* clean rhenium (0001) surface, reaction WCl5 → WCl4* + Cl* (dissociative adsorption), 1.05 nm² surface cell: r2SCAN+rVV10 Bader charge of the reacting W atom at the transition state 1.57 e, Bader charge of the reacting Cl atom at the transition state -0.54 e